Within r2SCAN meta-GGA, Nb6NiLi5O18 in P1, #1 is found to have a G of 70 GPa and a Young's modulus (Y) of 177 GPa.